First-principles data

formula & symmetry & case & method & remark & formation energy E$_f$ [eV] \\
\hline
Ga3Al4N7 & C2/m & neutral Al vacancy (site 2 of 2), 42-atom cell, from the pure elements & DFT (r2SCAN) & - & 7.67 \\
ordered In$_{0.5}$Al$_{0.5}$As$_{0.25}$Sb$_{0.75}$ & Pm & neutral antimony-site vacancy (site 2 of 3), supercell size: 32 atoms, reference: pure elements & MACE-MPA-0+D3(BJ) (machine-learned potential) & - & 1.53 \\
PdZn3 & C2/m & neutral Zn vacancy (site 3 of 3), 32-atom cell, Pd-rich & hybrid DFT (HSE06) & doubtful: it includes the strain energy of another functional's geometry & 0.20 \\
Rb$_2$AgBr$_3$Cl & Amm2 & neutral silver-site vacancy, supercell size: 28 atoms, reference: pure elements & MS-PBEl & doubtful: it includes the strain energy of another functional's geometry & 1.55 \\
Ta$_3$Bi$_2$S$_6$ & P6$_3$/mcm & neutral oxygen interstitial defect, supercell size: 44 atoms, reference: pure elements & DFT (PBEsol) & doubtful & -1.34 \\
Ca$_2$Ag$_3$AlSn$_4$ & P$\bar{4}$m2 & neutral calcium-site vacancy, supercell size: 30 atoms, reference: pure elements & DFT (r2SCAN) & - & 2.71 \\
Ti3TaWC5 & R3m & neutral Ta vacancy, 40-atom cell, from the pure elements & PET-OMat-S (machine-learned potential) & doubtful: the cell's symmetry or starting geometry may have kept it from a lower structure & 5.89 \\
PdNiAuIn2 & P3m1 & neutral Ni-on-Pd antisite (next to 4 Au, 4 In and 3 Pd), 30-atom cell, from the pure elements & r²SCAN+rVV10 & - & 0.61 \\
HfGe$_2$ & Cmcm & neutral germanium on the hafnium site, Hf-rich environment, 30 atoms per supercell & DFT (PBEsol) & - & 4.22 \\
Zr$_3$Nb$_4$N$_7$ & Cm & neutral niobium-site vacancy (site 1 of 4), supercell size: 42 atoms, reference: pure elements & hybrid DFT (HSE06) & doubtful: it includes the strain energy of another functional's geometry & 1.54 \\
La$_4$Rh & I4$_1$/amd & neutral lanthanum on the rhodium site, Rh-rich environment, 30 atoms per supercell & optB88-vdW & doubtful: it includes the strain energy of another functional's geometry & 3.67 \\
TiTa$_5$Pt$_2$ & P$\bar{4}$m2 & neutral titanium-site vacancy, supercell size: 32 atoms, reference: pure elements & DFT (PBEsol) & - & 3.27 \\